V_O near the Al2O3/Si(001) interface, interface 1: Al2O3/top Si(001) face, depth into amorphous Al2O3: 1.4 Å, site coordination: 2 Al + 1 Si; HSE06 (remark: one site in one model); net spin magnetic moment in charge state +1 1 μ_B; shortest Al-Al distance across the vacancy in charge state +1 3.00 Å; largest Hirshfeld-projected spin on any one atom, an Si atom, charge state +1 0.55 μ_B
the intermediate in the aqueous cleavage of the Si-H bond of SiH(GeH3)2-H (a cluster model of SiGe) by HF2⁻, 3 further explicit waters, etchant at 1 mol/L, associative path; at this point: adduct; ωB97M-V/SMD//B3LYP-D4; Si-H Wiberg bond order (bond to the leaving group) 0.92; intrinsic atomic orbital (IAO) charge on the Si center 0.53 e; IAO-derived partial atomic charge on the H being displaced -0.16 e; Wiberg bond index (WBI) for the new Si-F bond 0.24
non-crystalline InGaZnO4 formed by cooling at 270 kelvin per picosecond, Ga atom (bonded to 4 O; 3.13 Å from the defect) at an O vacancy holding one H (charge -1; as H on metal; the missing O was bonded to 1 In, 1 Ga and 2 Zn; nearest metals Ga at 1.9 Å, Zn at 2.1 Å, In at 2.3 Å, Ga at 2.4 Å and Zn at 2.5 Å); r²SCAN (remark: not checked against measurements; a learned potential made the glass; metals trap two of the electrons, and in HSE06 such forms are almost never as stable as charge +1; without the cell's charged background, about 0.2 eV higher per unit of positive charge; with the core hole its sign may differ); initial-state Ga 1s core-level binding energy shift relative to the Ga average in the defect-free film -0.16 eV; Ga 1s binding energy shift in the initial-state approximation, relative to the same atom without the defect 0.07 eV
bixbyite yttrium(III) oxide, point defect H_i, defect charge of -1; r²SCAN (remark: such values missed their lab check, which had only other elements); initial-state Y 3d core-level shift (CLS) in binding energy vs. pristine bulk, mean over 4 atoms 2.3 Å from the defect centre -0.23 eV; initial-state Y 3d core-level shift (CLS) in binding energy vs. pristine bulk, mean over 3 atoms 4.4 Å from the defect centre -0.34 eV
hydrogen-covered germanium (110) surface, reaction Ge2H6(g) + H* → GeH3* + GeH4(g) (exchange with a surface group; the molecule's Ge atom gives one of its own H atoms to the leaving group, and takes the surface's) at a surface Ge atom, surface cell area 1.36 nm²; transition-state theory on ωB97M-V//r²SCAN+rVV10 with a CCSD(T) cluster correction (remark: not checked against measurements); log₁₀ of the rate of crossing the barrier from the gas, per free site, in s⁻¹, at p = 1 Torr and T = 300 °C -9.1; log₁₀ of the rate of crossing the barrier from the gas, per free site, in s⁻¹, at p = 1 Torr and T = 400 °C -7.2; log₁₀ of the rate of crossing the barrier from the gas, per free site, in s⁻¹, at p = 1 Torr and T = 500 °C -5.8; log10[k(300 °C)/s⁻¹], starting from the adsorbed state -1.1; log10[k(400 °C)/s⁻¹], starting from the adsorbed state 1.1; log10[k(500 °C)/s⁻¹], starting from the adsorbed state 2.6
Si dangling bond (backed by three O) with added H near the interface of SiO2 on Si(001), d_int = 3.1 Å (in a-SiO2, from interface #1); r²SCAN (remark: one site in one model; shallow levels aren't counted; a lower structure may be missing); single stable charge state over the full range of E_F in the Si gap 0.00 e
self-trapped holes (a peroxide at charge +2) in amorphous In-Ga-Zn oxide (In:Ga:Zn = 1:3:6), on atoms within a few Å of an O site at the top of the valence band, originally bonded to Ga at 1.87 Å, Zn at 1.94 Å, Zn at 1.95 Å, Zn at 2.24 Å; HISS (remark: a learned potential made the glass; not checked against measurements, and a related check on crystals missed; one site in one model); (2+/0) thermodynamic transition level below the conduction band edge 2.28 eV; (2+/0) thermodynamic transition level above the valence band edge 1.49 eV
clean CoSi2(111) surface with Si–Co–Si trilayer termination, O atom (bonded to N, and to Si of the surface) of intact adsorbed N2O, surface concentration Γ = 0.91 nm⁻²; r²SCAN+rVV10 (remark: at best metastable, as a reacted form is lower); bond length d(O-N) 1.37 Å; interatomic distance of the O-Si bond (adsorbate to substrate) 1.75 Å; vertical offset Δz from the highest non-H atom of the pre-adsorption surface 1.7 Å
Ru interstitial in a-Y2Si2O7, defect charge 0, ensemble average over cells; r²SCAN (remark: not checked against measurements; a learned potential made the glass; a saddle is unconfirmed); activation barrier for moving 10 Å from the ground-state site 2.68 eV
reaction Al(CH3)2(Cp)* → Al(CH3)(Cp)* + CH3* on Al/Ni-terminated NiAl(110); harmonic transition-state theory on RPBE//rev-vdW-DF2; log10 of the backward rate constant in site⁻¹ s⁻¹ at 300 °C and unit coverages 11.0; log₁₀ of the surface reaction probability per collision from the gas phase at 300 °C -10.7
boron–tantalum neutral-atom pair in isolation, lowest-energy electronic solution found, head-on encounter, energy as E_CM; scalar-relativistic LDA (remark: not checked against measurements); closest-approach distance at 1000 eV 0.4128 Å; closest-approach distance at 3000 eV 0.2696 Å
Al2O3 in the amorphous state, one Ar atom, lowest-energy site in one cell, centered 2.48 Å from the nearest atom of the pristine glass, shortest contact Ar–O 2.66 Å; rev-vdW-DF2 on r²SCAN+rVV10 geometries (remark: not checked against measurements; a learned potential made the glass; bonds of the glass change; counted from a lower form of the glass); solution energy (relative to the free gas, negative if bound) 1.46 eV
adsorbed SiCl2SiCl3 on Si-terminated TaSi2(10-12); rev-vdW-DF2; d(Si_ads–Ta_surf), shortest 2.63 Å; d_min(Si_ads-Si_surf) 2.93 Å; longest Cl–Si bond in the adsorbed species 2.15 Å; Si–Si bond length in the adsorbate 2.37 Å
H interstitial in amorphous In-Zn-O (In:Zn = 1:1), model 6 (162 atoms/cell), Fermi level at E_C, reservoir ½H2; HSE06 (remark: a learned potential made the glass; the activation energy is too high, to judge by measurements; the highest saddle's energy is only estimated); sum of the lowest formation energy and the long-range migration barrier, charge +1 -0.06 eV
gas-phase dissociative ionization e⁻ + GeH3Et → GeH2Et⁺ + H + 2 e⁻; PBE0-D3(BJ)//ωB97X-D3(BJ) (remark: not checked against measurements); thermochemical threshold at 0 K 10.64 eV
monoclinic HfO2 [P21/c], Al on Hf's site next to interstitial H, charge -2, atom: Al with 6 O at 1.84 to 2.23 Å, part of the defect; r²SCAN; net Bader charge on Al in the ground state 2.52 e
interstitial O in a stack of amorphous Al2O3 between TiN(001) electrodes, 2.5 Å inside the electrode from interface 1, 8.6×10¹³ per cm²; HSE06 (remark: one site in one model; the defect moves or rebonds away from this site; includes a wider rearrangement of the stack; only its sign was checked against measurements); change in n-type Schottky barrier height, ΔSBH_n (positive with rising EWF) -0.10 eV
solid Ga2(dmae)2(Me)4, molecular crystal, space group Pna21, hypothetical packing copied from the In analogue; r²SCAN-D4//rev-vdW-DF2 (remark: the same calculation in rev-vdW-DF2 missed its lab check on differences between like compounds; melting and decomposition are ignored; this method overstates metal-organics' vapor pressures, on average over tenfold); log₁₀(P_sat/Pa) at 25 °C -0.8; log₁₀(P_sat/Pa) at 50 °C 0.6; log₁₀(P_sat/Pa) at 100 °C 2.9; log₁₀(P_sat/Pa) at 150 °C 4.6; equilibrium sublimation temperature at p = 1 Torr 355 K
gas-phase dissociative ionization e⁻ + Mo(CO)5(PMe3) → Mo(CO)5⁺ + PMe3 + 2 e⁻; ωB97M-V//ωB97X-D3(BJ) (remark: not checked against measurements; far from the other functionals); thermochemical threshold at 0 K 9.79 eV
a-Ta2O5 (4.7 OH/nm²), reaction [C6H6N]* + Ru(tmm)(CO)3 → [C6H6N]Ru(tmm)(CO)2* + CO (Ru(tmm)(CO)3 = tricarbonyl(trimethylenemethane)ruthenium) at a full inhibitor layer of aniline (bound by aniline + OH* → C6H6N* + H2O; 3.9 per nm²), 1.27 nm² slab cell, gas phase at 10 Pa; transition-state theory on HSE06-D3(BJ)//r²SCAN+rVV10 (remark: not checked against measurements; one patch of a glass that a learned potential made; the slab has a lower form; with estimated vibrations); log10 of the net rate per site in s⁻¹ at 150 °C, for this reaction in the absence of competing ones -24.7; log10 of the net rate per site in s⁻¹ at 250 °C, for this reaction in the absence of competing ones -20.1; log10 of the net rate per site in s⁻¹ at 350 °C, for this reaction in the absence of competing ones -17.0
NiSi2P3 [#44], r2SCAN-relaxed structure, a < c < b; HSE06 + Boltzmann transport with a constant mean free path (remark: the same calculation in r2SCAN missed its lab check; so anisotropic that a polycrystal's value can lie far from the mean); 295 K Hall concentration (unsigned, from the mean Hall coefficient) 0.161 ×10²² cm⁻³
gas-phase dissociation AlF3(NHMe2)⁺ (in loosely held pieces) → AlF3⁺ + HNMe2; ωB97M-V//ωB97X-D3(BJ) (remark: not checked against measurements; unsure, as CCSD(T) disagrees); dissociation energy D_0 6.38 eV
orthorhombic Pca2₁ ZrO2, (011) thin film under -3% epitaxial strain, equal biaxial, single-domain, Cartesian 1 along the longest lattice vector, 3 along +P with fluorite as the zero of polarization; PBEsol (remark: not checked against measurements); C11 437 GPa; C22 421 GPa; C33 376 GPa; C23 144 GPa; C13 146 GPa; C12 190 GPa
titanium disilicide [#70], C atoms randomly occupying interstitial sites, 2.9 defects per 100 lattice sites; PBEsol; mass density 4.19 g/cm3; relative volume difference from the pristine crystal with the same number of sites (uncertain by 0.5 percentage points or more) 0.7 %
one scandium atom on an unsupported 1H-phase WS2 monolayer with one sulfur vacancy on the upper side; HSE06+rVV10 on r²SCAN+rVV10 geometries (remark: not checked against measurements); E_a for penetration of the sheet from above, from the landing site 6.23 eV; penetration barrier from below, relative to the landing site 3.76 eV
an isolated pair of neutral Ar and Ni atoms, lowest electronic state found, relative to the separate atoms; scalar-relativistic ωB97M-V (remark: not checked against measurements); V(r = 1.8 Å) 1.849 eV; V(r = 2 Å) 0.930 eV; V(r = 2.2 Å) 0.439 eV; V(r = 2.4 Å) 0.235 eV; V(r = 2.6 Å) 0.143 eV; V(r = 2.8 Å) 0.097 eV
wurtzite AlN with Y on 16.7% of the cation sites, (0001) film at -3% biaxial strain, one quasi-random Al40Y8N48 cell, lowest unconstrained path found for polarization reversal in 48 formula units; HSE06 on r²SCAN+rVV10 geometries; theoretical electronic band gap (at the transition state) 4.13 eV
oxygen interstitial in an platinum(111)/amorphous HfO2/platinum(111) stack, interface 2, 9.3 Å from the electrode's outermost plane, within the amorphous HfO2, 9.9×10¹³ per cm²; HSE06 (remark: one site in one model; the defect moves or rebonds away from this site; includes another atom's leaving its site; run without spin); defect-induced gain in Bader electrons of the electrode -0.91; shortest bond distance from the O atom, to a neighboring Hf 2.04 Å; atoms-in-molecules (AIM) net charge on the oxygen atom -1.38 e
the second transition state in the aqueous cleavage of the V-O bond of VO(OH)2-OVO(OH)2 (a cluster model of V2O5) by HCl, 3 further explicit waters, etchant at 1 mol/L, its parts already together, a path on which the metal first binds the new group; at this point: V-O breaks; B3LYP-D4/C-PCM; V–O(leaving group) distance 2.685 Å; imag. freq. (abs. value) 47 cm-1
ruthenium aluminide [#221], vacancy-mediated migration of Fe, occupying the Ru lattice site, associated with a missing Ru atom; PBEsol on r²SCAN geometries (remark: not checked against measurements; an upper bound; activation energies built on it missed their lab check); 3D migration barrier 2.34 eV; highest saddle-point energy for solute jumps, relative to the most stable solute–vacancy pair 2.04 eV
cobalt aluminide [#221], free-standing [100] NW (diameter 1.74 nm), 60-atom Al30Co30 repeat unit; r²SCAN on rescaled PBEsol geometries; max. site magnetic moment 1.79 μ_B; lowest signed atom-resolved magnetic moment (positive along the largest moment) -1.79 μ_B; sum of local magnetic moments per 60-atom cell 0.01 μ_B
180° domain wall on (100) in polar orthorhombic (Pca21) Hf0.5Zr0.5O2, with the tetragonal pattern reversed and the polar layers in register, cations ordered in planes that alternate along c, at -3% biaxial strain across the polar axis; LDA on r²SCAN+rVV10 geometries (remark: not checked against measurements); E_DW 101.6 mJ/m²; domain-wall propagation barrier for one step of the whole wall, O crossing the cation plane 76.6 mJ/m²